Within DFT-PBEsol, MoMnIrGe [F-43m] (remark: doubtful) is found to have a C12 of 196.8 GPa, a C44 of 120.4 GPa, a highest spin moment of any atom of 2.655 Bohr magnetons, a Poisson's ratio (Hill) of 0.322, a speed of sound (longitudinal, polycrystalline) of 5.490 km/s and a transverse wave speed c$_T$ in a polycrystalline solid of 2.815 km/s.

tetragonal FeCu$_3$ [I4/mmm] (on the lattice of FeIr3) was studied in DFT-r2SCAN, where its C12 equals 54.56 GPa, its C13 equals 49.96 GPa, its C33 equals 79.62 GPa, its C44 equals 40.40 GPa, its highest spin moment of any atom equals 3.354 Bohr magnetons and its Poisson's ratio (Hill) equals 0.303.